DFT results

optB88-vdW//r²SCAN+rVV10 run on TiN (100), bare, reaction Mo(NtBu)2(NMe2)2 → Mo(NtBu)2(NMe2)* + NMe2* (Mo(NtBu)2(NMe2)2 = bis(tert-butylimido)bis(dimethylamido)molybdenum) at a full inhibitor layer of aniline (bound by aniline → C6H6N* + ½ H2; 4.5 per nm²), less one molecule per cell,, simulation cell cross-section 1.78 nm² (remark: not checked against measurements; other bonds change too; the inhibitors move aside, over an unknown barrier) finished: final-state energy with products adsorbed, relative to reactants at infinite separation = 0.20 eV
PBEsol ΔSCF on HSE06 geometries run on amorphous Al2O3 film on amorphous InGaZnO4, mean line of the regular O atoms inside the amorphous Al2O3 in a stack (remark: one small model of the interface; the band offset between the layers probably has the wrong sign) finished: O 1s binding energy shift relative to the average inside the amorphous InGaZnO4 = 0.53 eV
PBE0-D3(BJ)//ωB97X-D3(BJ) run on the gas-phase reaction Hf(CH3O)3Cp + B(OH)(OSiH3)2 → Hf(OB(OSiH3)2)(CH3O)2Cp + CH3OH, second reactant: a molecular model of boron's hydroxyl; surface modeled: silica (remark: not checked against measurements) finished: enthalpy of reaction at 298 K = -14.5 kJ mol⁻¹
r²SCAN+rVV10 run on polar orthorhombic (Pca21) ZrO2 with Y on 12.5% of the cation sites, Ce on 6.25% of the cation sites and compensating vacancies on 3.12% of the O sites, stress-free, one quasi-random Zr26Y4Ce2O62 cell, single domain, axis 1 the long one and 3 along the polarization as counted from fluorite (remark: not checked against measurements; the polar phase is strongly distorted) finished: piezoelectric coefficient e33 = -0.37 C m⁻², piezoelectric coefficient e31 = 0.37 C m⁻², piezoelectric coefficient e32 = -0.72 C m⁻², piezoelectric coefficient e15 = 0.09 C m⁻², piezoelectric coefficient e24 = 0.90 C m⁻²